formula  space group  case  functional  energy measured from that of the C2/m ordering with an unlike-pair fraction of 46% [meV per atom]
Hf4CN3  C2/m  C2/m order with 42% unlike pairs  PET-OMAD-S (machine-learned potential)  4.817